Computed values

r2SCAN+U predicts that ScFe2BiO6 (space group R3, No. 146) (for T = 600 K) has a median free path (heat carriers) of 24 nm, a median speed (heat carriers) of 3.0 km/s and a median lifetime (heat carriers) of 8.6 ps.
r2SCAN gives dizirconium oxide phosphate (space group Cmce, No. 64) (for T = 600 K) a median free path (heat carriers) of 11 nm, a median speed (heat carriers) of 3.4 km/s and a median lifetime (heat carriers) of 2.1 ps.
r2SCAN predicts that TiMn3S6 (space group R3, No. 146) (for T = 600 K) has a median free path (heat carriers) of 9.2 nm, a median speed (heat carriers) of 2.8 km/s and a median lifetime (heat carriers) of 2.5 ps.
r2SCAN+rVV10 predicts that MoW3Se4S4 (space group P3m1, No. 156) (for T = 600 K) has a median free path (heat carriers) of 120 nm, a median speed (heat carriers) of 2.8 km/s and a median lifetime (heat carriers) of 28 ps.
r2SCAN gives La4VOSe6 (space group P63mc) (at 300 K) a median free path (heat carriers) of 7.2 nm, a median speed (heat carriers) of 1.5 km/s and a median lifetime (heat carriers) of 4.4 ps.
r2SCAN gives IrZnBa2O6 (space group Fm-3m, No. 225) (for T = 600 K) a median free path (heat carriers) of 8.3 nm, a median speed (heat carriers) of 2.6 km/s and a median lifetime (heat carriers) of 3.2 ps.
r2SCAN+U predicts that MnGeTeO6 (space group P312, No. 149) (for T = 600 K) has a median free path (heat carriers) of 17 nm, a median speed (heat carriers) of 3.3 km/s and a median lifetime (heat carriers) of 4.9 ps.
r2SCAN+rVV10 predicts that BaRbPS4 (space group Pnma, No. 62) (for T = 300 K) has a median free path (heat carriers) of 4.8 nm, a median speed (heat carriers) of 1.6 km/s and a median lifetime (heat carriers) of 3.1 ps.
r2SCAN+rVV10 predicts that HgLiPO4 (space group P-421m, No. 113) (for T = 600 K) has a median free path (heat carriers) of 7.3 nm, a median speed (heat carriers) of 2.2 km/s and a median lifetime (heat carriers) of 3.9 ps.
r2SCAN predicts that AlInCu2Se4 (space group I-4, No. 82) (for T = 300 K) has a median free path (heat carriers) of 160 nm, a median speed (heat carriers) of 2.2 km/s and a median lifetime (heat carriers) of 69 ps.
r2SCAN predicts that AlCuGeS4 (space group I-4, No. 82) (for T = 300 K) has a median free path (heat carriers) of 140 nm, a median speed (heat carriers) of 2.9 km/s and a median lifetime (heat carriers) of 47 ps.
r2SCAN gives CuKSe (space group P63/mmc, No. 194) (for T = 300 K) a median free path (heat carriers) of 22 nm, a median speed (heat carriers) of 2.4 km/s and a median lifetime (heat carriers) of 8.2 ps.
r2SCAN+rVV10 predicts that CdMg2Se3 (space group Cc, No. 9) (for T = 300 K) has a median free path (heat carriers) of 120 nm, a median speed (heat carriers) of 2.0 km/s and a median lifetime (heat carriers) of 54 ps.
r2SCAN+U predicts that MnNiMg14O16 (space group Pmmm, No. 47) (for T = 300 K) has a median free path (heat carriers) of 210 nm, a median speed (heat carriers) of 5.9 km/s and a median lifetime (heat carriers) of 37 ps.
r2SCAN predicts that B-type AlP3O9 (space group P21/c) (at 600 K) has a median free path (heat carriers) of 3.9 nm, a median speed (heat carriers) of 2.9 km/s and a median lifetime (heat carriers) of 1.7 ps.
r2SCAN+rVV10 gives Ba2LaInS5 (space group Cmc21) (at 600 K) a median free path (heat carriers) of 3.6 nm, a median speed (heat carriers) of 1.7 km/s and a median lifetime (heat carriers) of 2.5 ps.
r2SCAN+rVV10 predicts that SnMn2Se4 (space group Pnma, No. 62) (for T = 300 K) has a median free path (heat carriers) of 22 nm, a median speed (heat carriers) of 1.9 km/s and a median lifetime (heat carriers) of 9.5 ps.
r2SCAN predicts that YBaSi4N7 (space group P63mc, No. 186) (for T = 600 K) has a median free path (heat carriers) of 48 nm, a median speed (heat carriers) of 4.0 km/s and a median lifetime (heat carriers) of 9.4 ps.
r2SCAN+U predicts that Gd3MoO7 (space group P212121) (at 300 K) has a median free path (heat carriers) of 23 nm, a median speed (heat carriers) of 2.7 km/s and a median lifetime (heat carriers) of 7.9 ps.
r2SCAN predicts that Mg2SnGeN4 (space group Pmn21) (at 300 K) has a median free path (heat carriers) of 390 nm, a median speed (heat carriers) of 3.8 km/s and a median lifetime (heat carriers) of 81 ps.
r2SCAN+rVV10 gives ZrIn3Sc3Se8 (space group R-3m, No. 166) (for T = 300 K) a median free path (heat carriers) of 3.3 nm, a median speed (heat carriers) of 1.9 km/s and a median lifetime (heat carriers) of 2.3 ps.
r2SCAN predicts that V2YLaO8 (space group I-4m2, No. 119) (for T = 300 K) has a median free path (heat carriers) of 28 nm, a median speed (heat carriers) of 3.5 km/s and a median lifetime (heat carriers) of 7.0 ps.
r2SCAN predicts that Sr2Cu2ZrS5 (space group C2/m) (at 300 K) has a median free path (heat carriers) of 12 nm, a median speed (heat carriers) of 2.3 km/s and a median lifetime (heat carriers) of 5.1 ps.
r2SCAN predicts that InMg2BiO6 (space group R3, No. 146) (for T = 300 K) has a median free path (heat carriers) of 80 nm, a median speed (heat carriers) of 3.2 km/s and a median lifetime (heat carriers) of 23 ps.